1. tetragonal Li₄Rb₃KTe₄ (No. 107), -1.5% equibiaxial strain in (001): hybrid DFT (HSE06) ε_zz (z normal to the (001) plane) 1.417 %
2. t-lanthanum vanadate, +0.75% equibiaxial strain in (001): hybrid DFT (HSE06) ε_zz (z normal to the (001) plane) -0.366 %
3. tetragonal Sc₅SiTe₄ (No. 87), +3% equibiaxial strain in (001): DFT (r2SCAN) ε_zz (z normal to the (001) plane) -1.059 %
4. tetragonal AlCu₃Pt₄ (No. 139), -1% equibiaxial strain in (001): DFT (r2SCAN) ε_zz (z normal to the (001) plane) 1.706 %
5. SrCuSeF (P4/nmm), -0.75% biaxial strain in the (001) plane: DFT (r2SCAN) ε_zz (z normal to the (001) plane) 0.863 %
6. orthorhombic PuNa₃O₄ (No. 69), +1.2% equibiaxial strain in (001): DFT (PBEsol) ε_zz (z normal to the (001) plane) -0.639 %
7. NaAlSi (P4/nmm), -2% biaxial strain in the (001) plane: DFT (PBEsol) ε_zz (z normal to the (001) plane) 1.167 %
8. tetragonal Bi₄Sr₄K₂RbCs (No. 107), -0.8% equibiaxial strain in (001): DFT (r2SCAN) ε_zz (z normal to the (001) plane) 0.713 %
9. tetragonal In₂AgMnTe₄ (No. 121), -3% equibiaxial strain in (001): DFT (PBEsol) ε_zz (z normal to the (001) plane) 4.461 %
10. tetragonal Cr₅B₃ (No. 140), +1.5% equibiaxial strain in (001): DFT (r2SCAN) ε_zz (z normal to the (001) plane) -0.905 %
11. anatase titanium dioxide (No. 141), -2% equibiaxial strain in (001): DFT (PBEsol) ε_zz (z normal to the (001) plane) 3.330 %
12. tetragonal Fe₂NpSi₂ (No. 139), +1.5% equibiaxial strain in (001): DFT (PBEsol) ε_zz (z normal to the (001) plane) -1.257 %
13. tetragonal GaTi₃ (No. 139), +1% equibiaxial strain in (001): DFT (r2SCAN) ε_zz (z normal to the (001) plane) -0.893 %
14. tetragonal In₃Sc₄N₇ (No. 139), -0.5% equibiaxial strain in (001): DFT (r2SCAN) ε_zz (z normal to the (001) plane) 0.397 %
15. tetragonal Zn₂CdMgS₄ (No. 121), +2.25% equibiaxial strain in (001): hybrid DFT (HSE06) ε_zz (z normal to the (001) plane) -2.870 %
16. tetragonal niobium dioxide (No. 141), +3% equibiaxial strain in (001): DFT (r2SCAN) ε_zz (z normal to the (001) plane) -0.982 %
17. Ti3Ru2Ir (I4/mmm), -1.2% biaxial strain in the (001) plane: DFT (r2SCAN) ε_zz (z normal to the (001) plane) 1.204 %
18. trirutile-type magnesium tantalate, -4.5% equibiaxial strain in (001): hybrid DFT (HSE06) ε_zz (z normal to the (001) plane) 3.281 %
19. Zr5TaGe4 (P4/m), -2% biaxial strain in the (001) plane: DFT (r2SCAN) ε_zz (z normal to the (001) plane) 1.662 %
20. La3Mg4Lu (P4/mmm), +2.25% biaxial strain in the (001) plane: DFT (r2SCAN) ε_zz (z normal to the (001) plane) -2.832 %
21. tetragonal CoHgC₄N₄Se₄ (No. 82), -0.8% equibiaxial strain in (001): hybrid DFT (HSE06) ε_zz (z normal to the (001) plane) 1.063 %
22. UAsTe (P4/nmm), +1.5% biaxial strain in the (001) plane: DFT (PBEsol) ε_zz (z normal to the (001) plane) -2.013 %
23. tetragonal Rh₄ZrY₃ (No. 123), +1% equibiaxial strain in (001): DFT (r2SCAN) ε_zz (z normal to the (001) plane) -0.882 %
24. tetragonal Hf₂OCl₅ (No. 139), -2% equibiaxial strain in (001): DFT (r2SCAN) ε_zz (z normal to the (001) plane) 0.642 %